DFT results

Calculations on BaAg3In (I4mm) with vdW-DF3-opt2 yield an electronic density of states near the Fermi level (within about 0.2 eV) of 0.470 states/eV per atom.
With OFR2, we obtain for ZrCd2 (Fddd) (on the lattice of ZrSn2) an electronic density of states near the Fermi level (within about 0.2 eV) of 1.154 states/eV per atom.